- MgCN2 [R-3m]: HSE06 calculated band gap 5.1 eV
- CsRb8AuO [Cmcm], wavelength: 633, thickness: 10: r2SCAN, for the best-conducting or the mean polarisation energy of the lowest plasmon for the best-conducting or the mean polarisation 2.59 eV
- Gd2CoIrB4 [P21/m], temperature: 300: Boltzmann equation in the hybrid HSE06 mean width of the phonons, as a share of their frequency, at 300 K by the Boltzmann equation in HSE06 0.64 %, share of the lattice thermal conductivity that is tunnelling between modes at 300 K by the Boltzmann equation in HSE06 0.48 %
- Cu5GaTe4 [I-42m]: r2SCAN+rVV10 formation energy 0.0 eV/atom
- AlSbO4 [I41md], temperature: 300: r2SCAN lattice thermal conductivity along c at 300 K by the Boltzmann equation in r2SCAN 31.19 W/(m K)
- (100)-oriented CdZnAl4O8 surface [F-43m]: r2SCAN ionization energy 5.9 eV
- Zr3Ni3Sb4 [I-43d]: r2SCAN static dielectric constant 46
- BaMgPt2O6 [P63/mcm]: r2SCAN density 7.18 g/cm³, energy above competing phases 37 meV/atom, cohesive energy 4.87 eV/atom